First-principles data

- symmetric Σ17 (223) [11̄0] tilt grain boundary in face-centered cubic copper: r2SCAN meta-GGA (remark: not checked against measurements; may depend on the cell's size) work of separation of the interface 2.77 J/m²
- bcc Mo(001)/O/bcc Mo(001) junction with 28.5 O atoms per nm², bottom-to-top order, close-packed directions parallel: DFT (PBEsol) (remark: the same calculation in r2SCAN missed its lab check; an idealized interface; a lower structure may exist) W_sep at the weakest cut 1.49 J/m²
- the Σ11 (77-1)/(-5-57)[1-10] asymmetric tilt grain boundary in rock-salt TiN: r2SCAN meta-GGA (remark: not checked against measurements) work of separation of the interface 3.77 J/m²
- (112̄9)[11̄00] STGB in hcp Ru: r2SCAN meta-GGA (remark: not checked against measurements) work of separation of the interface 4.46 J/m²
- hcp Ru(0001) / 7.3 Cl atoms per nm² / CsCl-type NiAl(110) junction, bottom-up layer order, 13:7 surface-cell ratio, up to 1.1% applied strain, close-packed rows parallel: DFT (PBEsol) (remark: the same calculation in r2SCAN missed its lab check; an idealized interface; the parted faces rebuild; a lower structure may exist) W_sep at the weakest cut 1.20 J/m²
- Rh/Rh via interface, fcc (111) on both sides, with 7.1 S atoms/nm² at the interface, order bottom → top, close-packed rows parallel, leads in twin relation: DFT (PBEsol) (remark: the same calculation in r2SCAN missed its lab check; an idealized interface; the parted faces rebuild) W_sep at the weakest cut 2.75 J/m²
- Σ25 (430)[001] symmetric tilt grain boundary in CsCl-type NiAl: RPBE (remark: not checked against measurements; may depend on the cell's size) work of separation of the interface 2.39 J/m²
- Σ59 (7-13)[11-2] symmetric tilt grain boundary in bcc W: RPBE (remark: not checked against measurements) work of separation of the interface 4.35 J/m²
- D022 Al3Ti(112) / 7.3 F atoms per nm² / D022 Al3Ti(112) junction, order bottom → top, close-packed rows parallel, leads in twin relation: DFT (PBEsol) (remark: the same calculation in r2SCAN missed its lab check; an idealized interface; a lower structure may exist) W_sep at the weakest cut 1.49 J/m²
- the Σ21 (111) twist grain boundary in fcc Au: r2SCAN meta-GGA (remark: not checked against measurements) work of separation of the interface 1.62 J/m²
- (101̄4) twin boundary in WC-type MoP: DFT (PBEsol) (remark: not checked against measurements; a lower structure may exist) work of separation of the interface 3.91 J/m²
- Σ21 (4-21)[11-2] symmetric tilt grain boundary in diamond-cubic Si: DFT (PBEsol) (remark: not checked against measurements) work of separation of the interface 2.37 J/m²
- Σ3 (111)[1-10] symmetric tilt grain boundary in bcc Ta: RPBE (remark: not checked against measurements; a lower structure may exist; may depend on the cell's size) work of separation of the interface 3.91 J/m²
- Σ99 (557)[1-10] symmetric tilt grain boundary in rock-salt MgO: DFT (PBEsol) (remark: not checked against measurements) work of separation of the interface 2.97 J/m²
- the (11-22)[1-100] symmetric tilt grain boundary in hcp Zr: RPBE (remark: not checked against measurements; a lower structure may exist; the work of separation may be too high; the boundary is a wide layer) work of separation of the interface 3.01 J/m²
- Σ3 (111)[1-10] symmetric tilt grain boundary in rock-salt ZrN: DFT (PBEsol) (remark: not checked against measurements) work of separation of the interface 6.30 J/m²